Simulation summary

compound	case	theory	remark	result
reaction MoCl5(g) + 2 SiCl4(g) + 13/2 H2(g) → MoSi2(s) + 13 HCl(g)	-	ωB97M-V with measured sublimation enthalpies and rev-vdW-DF2's formation energy of the solid	this method missed its lab check	reaction enthalpy at 298 K 3.57 eV
one Ru atom filling a single Al vacancy 2.1 Å beneath the Al/Co-terminated (110) facet of CoAl	-	r²SCAN+rVV10 on rescaled rev-vdW-DF2 geometries	the same calculation in rev-vdW-DF2 missed its lab check on pure metals; the slab may have a lower magnetic state; magnetic, but relaxed without spin; reference state: magnetic, but relaxed without spin	segregation energy (from the like site 4.1 Å deep, negative if this site is favored) -0.50 eV
Si0.5Ge0.5(100) passivated with OH on the Si end and H on the Ge end of every dimer, switching sides from one dimer to the next in the row	C atom (in C3H9Si; bonded to 3 H and Si; one of 3 alike) of the adsorbed product of the step O-H* + SiMe3(NMe2) → O-SiMe3* + HNMe2, coverage 0.82 per nm²	r²SCAN ΔSCF on r²SCAN+rVV10 geometries	not checked against measurements; one random arrangement of the alloy; the product may have lower forms	core-level C 1s binding-energy shift (relative to C bonded to 3 H and Si in gaseous SiMe3(NMe2)) -1.00 eV; initial-state part of the C 1s shift (relative to C bonded to 3 H and Si in gaseous SiMe3(NMe2)) 0.52 eV; final-state (screening) part of the C 1s shift (relative to C bonded to 3 H and Si in gaseous SiMe3(NMe2)) -1.52 eV
non-crystalline In–Ga–Zn oxide with [In]:[Ga]:[Zn] = 3:1:2	O atom (bonded to 3 In; 2.80 Å from the defect) at an O vacancy (charge 0; the missing O was bonded to 1 In, 1 Ga and 2 Zn; nearest metals Ga at 1.8 Å, Zn at 1.9 Å, Zn at 2.4 Å, In at 2.5 Å and In at 3.4 Å)	DFT-r2SCAN	not checked against measurements; a learned potential made the glass; with the core hole its sign may differ	initial-state O 1s binding-energy shift (relative to its element's mean in the defect-free film) -0.50 eV; initial-state O 1s binding-energy shift (relative to the same atom without the defect) 0.20 eV